Calculated properties

compound; space group; method; result; measured
elemental bismuth; Fmmm; optB86b-vdW; calculated band gap 0.00 eV; Bi (phase not stated): band gap = 0.8 eV (monolayer, planar honeycomb bonded to SiC(0001), topologically nontrivial gap)
Zn3Ga24N27H2; R3m; DFT (r2SCAN); calculated band gap 0.00 eV; -
Rb3NdSb2O6; P-3m1; DFT (r2SCAN); incompressibility 39 GPa; -
iron monoaluminide; Imma; DFT (r2SCAN); "v_F (rms) 2.87 10⁵ m/s; unscreened plasma frequency along a 2.60 eV; b-axis plasma frequency 2.67 eV; plasma energy along the c direction 2.61 eV"; -